{"compound": "AlSb (aluminum antimonide)", "space_group": "F-43m, cubic", "system": "recoiling Al atom, PKA coordinated by 4 Sb, 144-atom supercell, 0 K, recoil direction [-1 0.15 0.55], 46° from the direction to a bonded neighbor, impact parameter 1.2 Å with the Sb atom 5.0 Å ahead, single trajectory, PKA energy 20.6 eV", "method": "HSE06 on r2SCAN geometries", "remark": "not checked against measurements", "highest potential energy of any trajectory frame, referenced to the ideal crystal [eV]": 17.89}